{"formula": "CuAlCl4", "sg": "I-4", "case": "Zn substituting for Cu, 12.5% Zn", "xc": "r2SCAN+D3(BJ)", "remark": "doubtful: it relaxed to a cell whose proportions differ from the given one's by over 8%", "net spin magnetization integrated over the cell [μ_B]": 1, "maximum site-projected spin moment [μ_B]": 0.425}
{"formula": "ilmenite-type zinc metagermanate", "sg": "R-3", "case": "Co_Zn defect, x_Co = 12.5%", "xc": "DFT (PBEsol)", "net spin magnetization integrated over the cell [μ_B]": 3, "maximum site-projected spin moment [μ_B]": 2.504}
{"formula": "Al2B5N7", "sg": "#160", "case": "Zn incorporated on the B sublattice (site 2 of 5), with 20% zinc", "xc": "AM05", "remark": "doubtful", "net spin magnetization integrated over the cell [μ_B]": 0.224, "maximum site-projected spin moment [μ_B]": 0.135}
{"formula": "GaS", "sg": "R-3m", "case": "W substituting for Ga, 1 in 14", "xc": "rVV10", "net spin magnetization integrated over the cell [μ_B]": 1, "maximum site-projected spin moment [μ_B]": 0.518}
{"formula": "Na₅NpO₆", "sg": "C2/m", "case": "F_O defect (site 1 of 2), sublattice concentration 1/18", "xc": "r2SCAN meta-GGA", "net spin magnetization integrated over the cell [μ_B]": 1, "maximum site-projected spin moment [μ_B]": 0.974}
{"formula": "Cs₂Cu₃SnF₁₂", "sg": "R-3m", "case": "V_Cs× defect, 36-site supercell", "xc": "r2SCAN meta-GGA", "remark": "not the ground state; doubtful: the moment doesn't fit the electron count, so bands are partly filled on this k-mesh", "net spin magnetization integrated over the cell [μ_B]": 6.557, "maximum site-projected spin moment [μ_B]": 0.858}
{"formula": "K3Ag3Os3I2Cl16", "sg": "P1", "case": "middle pair", "xc": "DFT (PBEsol)", "net spin magnetization integrated over the cell [μ_B]": 6, "maximum site-projected spin moment [μ_B]": 1.129, "E_int of the pair (< 0 for attraction) [eV]": -0.046}
{"formula": "Ni", "sg": "Fm-3m", "case": "Nb substituting for Ni, 1 in 27", "xc": "PBEsol+SOC", "remark": "doubtful", "net spin magnetization integrated over the cell [μ_B]": 12.24}